Calculated properties

According to LAK with a full core hole on r2SCAN geometries, an O atom (neighbours Ga at 1.89 Å (which has 4 O), In at 2.03 Å (4 O), Zn at 2.09 Å (4 O); 2.01 Å from the defect) at an O vacancy (charge 0; the missing O was bonded to 1 In, 2 Ga and 1 Zn; nearest metals Zn at 1.7 Å, Ga at 1.8 Å, Ga at 1.9 Å, In at 2.5 Å and Zn at 3.7 Å) in InGaZnO4 in a low-density amorphous state at 5.24 g/cm³ (remark: such values missed their lab check; a learned potential made the glass) has a ΔE_onset (O K-edge XAS, relative to the same atom without the defect) of 0.15 eV and an E_centroid(with defect) − E_centroid(without defect) for the same atom's O K-edge absorption of -0.18 eV.